DFT results

Compound & Space group & Case & measured & Functional & Remark & Result \\
\hline
Zn3Hg5S7Se & P3m1 & - & - & PET-OMat-S (machine-learned potential) & - & elastic stiffness c44 18.31 GPa; Poisson's ratio from the Hill-averaged bulk and shear moduli 0.336; isotropic aggregate V_P 3.524 km/s; polycrystalline transverse sound velocity 1.750 km/s; Debye temperature (elastic) 200.6 K \\
V2WN3 & P-62c & - & - & PET-OMAD-S (machine-learned potential) & - & elastic stiffness c44 232.1 GPa; Poisson's ratio from the Hill-averaged bulk and shear moduli 0.224; isotropic aggregate V_P 7.929 km/s; polycrystalline transverse sound velocity 4.728 km/s; Debye temperature (elastic) 750.1 K \\
ZrCu2Sb2 & P-3m1 & - & - & PET-OMAD-S (machine-learned potential) & - & elastic stiffness c44 22.62 GPa; Poisson's ratio from the Hill-averaged bulk and shear moduli 0.306; isotropic aggregate V_P 3.776 km/s; polycrystalline transverse sound velocity 1.997 km/s; Debye temperature (elastic) 244.1 K \\
Ag2BC2 & I4/mmm & - & - & SevenNet-l3i5 (machine-learned potential) & - & elastic stiffness c44 2.77 GPa; Poisson's ratio from the Hill-averaged bulk and shear moduli 0.443 \\
Ba2ZrSnO6 & P4/mmm & - & - & SevenNet-0 (machine-learned potential) & - & elastic stiffness c44 81.70 GPa \\
B1 BiLa & - & on the lattice of LaSb & - & PBE & - & elastic stiffness c44 15.19 GPa \\
Hg6Mg2SeSTe6 & R3m & - & - & PET-OMat-S (machine-learned potential) & - & elastic stiffness c44 10.56 GPa; Poisson's ratio from the Hill-averaged bulk and shear moduli 0.331; isotropic aggregate V_P 2.817 km/s; polycrystalline transverse sound velocity 1.417 km/s; Debye temperature (elastic) 146.0 K \\
wurtzite InAs & P63mc & - & InAs (F-43m): Poisson's ratio 0.3, longitudinal speed of sound 4.28 km/s, transverse speed of sound 2.35 km/s, Debye temperature 249 K (bulk value); InAs (zinc blende, F-43m): microindentation hardness 330 kgf/mm² (20 g load, PMT-3 microhardness tester) & PBEsol & - & elastic stiffness c44 21.10 GPa; Poisson's ratio from the Hill-averaged bulk and shear moduli 0.300; estimated Vickers hardness (empirical correlation) 3.861 GPa; isotropic aggregate V_P 4.005 km/s; polycrystalline transverse sound velocity 2.141 km/s; Debye temperature (elastic) 233.8 K \\
HfCrCN & R3m & - & - & SevenNet-l3i5 (machine-learned potential) & not the ground state & elastic stiffness c44 70.87 GPa; Poisson's ratio from the Hill-averaged bulk and shear moduli 0.382; isotropic aggregate V_P 5.588 km/s; polycrystalline transverse sound velocity 2.441 km/s; Debye temperature (elastic) 374.3 K \\
Pd9Fe2Mn & P4/mmm & - & - & MACE-MPA-0 (machine-learned potential) & - & elastic stiffness c44 99.55 GPa \\
Au4NBr & P-43m & - & - & r2SCAN+rVV10 & - & elastic stiffness c44 4.18 GPa; Poisson's ratio from the Hill-averaged bulk and shear moduli 0.480; isotropic aggregate V_P 2.716 km/s; polycrystalline transverse sound velocity 0.535 km/s; Debye temperature (elastic) 64.58 K \\
Ni2PtSi6 & P-3m1 & - & - & SevenNet-0 (machine-learned potential) & - & elastic stiffness c44 15.57 GPa \\
GaAlBaO3Br2 & P-62c & - & - & SevenNet-0 (machine-learned potential) & - & elastic stiffness c44 7.91 GPa; Poisson's ratio from the Hill-averaged bulk and shear moduli 0.270 \\
AlB2-type YSi2 & - & - & - & PET-OMAD-S (machine-learned potential) & - & elastic stiffness c44 46.67 GPa; Poisson's ratio from the Hill-averaged bulk and shear moduli 0.392 \\
AlPt2Ti2P & R3m & - & - & PET-OMat-S (machine-learned potential) & - & elastic stiffness c44 43.98 GPa \\
TaSi4C5 & P3m1 & - & - & PET-OMat-S (machine-learned potential) & - & elastic stiffness c44 82.23 GPa; Poisson's ratio from the Hill-averaged bulk and shear moduli 0.247; isotropic aggregate V_P 8.299 km/s; polycrystalline transverse sound velocity 4.810 km/s; Debye temperature (elastic) 709.4 K \\
Ga3Al2As4P & R3m & - & - & GFN1-xTB (tight binding) & - & elastic stiffness c44 27.31 GPa; Poisson's ratio from the Hill-averaged bulk and shear moduli 0.286; estimated Vickers hardness (empirical correlation) 4.578 GPa; isotropic aggregate V_P 4.830 km/s; polycrystalline transverse sound velocity 2.645 km/s; Debye temperature (elastic) 309.9 K \\
L12 FePt3 & Pm-3m & - & ordered moment 3.3 μB (Cu3Au type, for Fe, 0 K, saturation moment) & PBE & not the ground state & elastic stiffness c44 105.5 GPa; largest single-site spin moment (m_max) 3.215 μ_B \\
SnSc2CdO6 & P-6m2 & - & - & SevenNet-l3i5 (machine-learned potential) & - & elastic stiffness c44 46.81 GPa; Poisson's ratio from the Hill-averaged bulk and shear moduli 0.394; isotropic aggregate V_P 5.683 km/s; polycrystalline transverse sound velocity 2.376 km/s; Debye temperature (elastic) 335.1 K \\
BiSbTe3 & R3m & - & - & LDA & - & elastic stiffness c44 36.53 GPa \\
fcc Cu & - & - & C44 75.7 GPa (fcc), Poisson's ratio 0.33 (polycrystal, cast), longitudinal speed of sound 4760 m/s (fcc), transverse speed of sound 2.26 km/s (293 K, isotropic solid), Debye temperature 342 K (value at absolute zero) & PBE & - & elastic stiffness c44 78.28 GPa; Poisson's ratio from the Hill-averaged bulk and shear moduli 0.338; isotropic aggregate V_P 4.845 km/s; polycrystalline transverse sound velocity 2.395 km/s; Debye temperature (elastic) 349.9 K \\
Ga3InTeSe3 & P3m1 & - & - & PET-OMAD-S+D3(BJ) (machine-learned potential) & - & elastic stiffness c44 12.80 GPa; Poisson's ratio from the Hill-averaged bulk and shear moduli 0.268 \\
Al2VBiO6 & R3 & - & - & PET-OMat-S (machine-learned potential) & - & elastic stiffness c44 64.40 GPa; Poisson's ratio from the Hill-averaged bulk and shear moduli 0.300; isotropic aggregate V_P 6.432 km/s; polycrystalline transverse sound velocity 3.437 km/s; Debye temperature (elastic) 519.8 K \\
Ru3W & Pm-3m & on the lattice of NbRu3 & - & r2SCAN+rVV10 & - & elastic stiffness c44 228.6 GPa; Poisson's ratio from the Hill-averaged bulk and shear moduli 0.260; isotropic aggregate V_P 6.151 km/s; polycrystalline transverse sound velocity 3.502 km/s; Debye temperature (elastic) 475.7 K \\